First-principles data

Compound	Space group	System	Theory	Remark	Result
Cu3Si3B2	P-1	-	r²SCAN	-	atomic volume 13 A^3/atom
alpha-aluminium sulphide	P6_1	-	r²SCAN	-	shear elastic modulus 26 GPa; modulus of elasticity in tension 63 GPa
LiFeSi2O6	C2	start: r²SCAN	DFT (r2SCAN)	-	Eg (r2SCAN starting point of G0W0) 2.61 eV
CaRu2O6	P-31m	-	UppASD on a fit to orders in HSE06	near the ordering temperature	highest magnon frequency at 300 K 14.1 THz
monoclinic Ga2O3 (gallia)	Cc	-	a fit to the RPA's screening (on r2SCAN's bands)	-	range-separation parameter μ 1.33 Å⁻¹
MnRu3Si4	Im-3m	-	r²SCAN	-	ΔEf -0.5 eV/atom
orthorhombic SrCO3 (strontium carbonate)	Cmcm	-	DD-RSH-CAM with spin-orbit coupling	-	calculated band gap Eg 8.8 eV
orthorhombic Sc4Ni2In3Si	Pmm2	-	r²SCAN	-	maximum magnetic moment on an individual atom 0.33 Bohr magnetons; magnetization 0.00 T; magnitude of the spin polarisation P at the Fermi energy 0.00 %; lowest energy among non-FM spin configurations, referenced to FM -8 meV per magnetic atom